Calculated properties

## hydroxylated alpha-Al₂O₃ (0001) carrying 15.3 × 10¹⁴ bridging OH/cm², band of the antisymmetric Mo-F stretch of F bonded to Mo (mixed with the bend of OH bonded to two Al; the lower in wavenumber of 2 such; one mode per cell) at the reacting site after the step O-H* + MoF6 → O-MoF5* + HF, cell area 1.4 nm²
r2SCAN+rVV10 results
remark: the product may have lower forms; less sure, as it couples to atoms that were held
portion of the band attributable to the stated motion: 46 %

## β-Si₃N₄(0001) with 6.0 surface NH₂ and 6.0 surface NH species per square nanometre, reaction N-Hf(NH2)2(NEtMe)* + NH3 → N-Hf(NH2)3* + HNEtMe (co-reactant's ligand exchange; following N-H* + Hf(NEtMe)4 → N-Hf(NEtMe)3* + HNEtMe and then N-Hf(NEtMe)3* + NH3 → N-Hf(NH2)(NEtMe)2* + HNEtMe and then N-Hf(NH2)(NEtMe)2* + NH3 → N-Hf(NH2)2(NEtMe)* + HNEtMe; the grafted Hf is bonded to one NH and one NH2 of the surface), 1.50 nm² surface cell
r2SCAN+rVV10 results
transition-state interatomic distance of the H–N bond made in the reaction: 1.29 Å
transition-state interatomic distance of the Hf–N bond made in the reaction: 2.33 Å
d(N–H) at the TS (bond cleaved): 1.31 Å
d(Hf–N) at the TS (bond cleaved): 2.26 Å
minimum possible magnitude of the imaginary frequency at the saddle point: 1166 cm^-1

## gas-phase protolysis Ir(MeCp)(cod) + HI → Ir(cod)I + MeCpH, MeCpH: 1-methylcyclopentadiene, cod: 1,5-cyclooctadiene
ωB97X-D3(BJ) results
new Ir–I bond length in the first product: 2.57 Å
Ir–I Mayer bond order in the first product (new bond): 0.88
Hirshfeld charge of Ir in the first product: 0.19 e
r_H–C (new bond in product 2): 1.11 Å
MBO of the newly formed H–C bond in product 2: 0.92

## gas-phase reaction Hf(NEtMe)4 → Hf(NEtMe)3 + NEtMe
ωB97M-V//PBE0-D3(BJ) results
remark: not checked against measurements
bond dissociation enthalpy, ΔH_298: 398.1 kJ mol⁻¹
ΔG (298 K, 1 bar): 337 kJ mol⁻¹
ΔG (500 K, 1 bar): 293 kJ mol⁻¹
ΔG (700 K, 1 bar): 251 kJ mol⁻¹

## SiO₂/Si(110) (model 2), Si atom (bonded to 1 O at 1.64 Å and 3 Si at 2.31 to 2.33 Å; 2.0 Å into the Si from the interface) in a stack
PBEsol ΔSCF on HSE06 geometries results
remark: atoms' shifts narrowly missed their lab check; one small model of the interface; the frozen core made Si's shifts 12% too large in test molecules
Si 2p chemical shift from the average binding energy in the bulk-like region of the elemental Si: 0.58 eV
Si 2p binding-energy shift in the initial-state approximation, referenced to the mean line inside the silicon: 0.20 eV
Si 2p binding-energy shift due to final-state effects (reference: average line inside the silicon): 0.38 eV

## W (110), bare, methoxo(methyl)bis(methylcyclopentadienyl)hafnium adsorbed on a full inhibitor layer of butanal (bound by butanal → C4H7O* + ½ H2; 4.0 per nm²), 1.48 nm² supercell
rev-vdW-DF2//r2SCAN+rVV10 results
remark: not checked against measurements
molecular adsorption energy, E(surface + molecule) − E(surface) − E(molecule): -0.62 eV

## gaseous Fe(O2CH)2⁺, sextet, cation of: bis(formato)iron
B2GP-PLYP-D3(BJ)//ωB97X-D3(BJ) results
electronic energy gap (quartet minus sextet): 0.43 eV

## fluorinated (111) surface of cubic bixbyite In₂O₃, 3.4 F atoms/nm², ligand transfer F* + Sn(acac)2 → acac* + SnF(acac), which hands acac to a top In atom (originally bonded to 3 O and 3 F), 1.78 nm² surface cell
HSE06-D3(BJ)//r2SCAN+rVV10 results
remark: r2SCAN+rVV10 missed its lab check on barriers; a higher saddle may lie on the way; a lower path may exist; the barrier may be largely the molecule's release from another site
activation energy E_a, referenced to the adsorbed state: 0.93 eV
energy of the transition state relative to the isolated reactants: -0.65 eV
E_a,rev (from the adsorbed products): 1.47 eV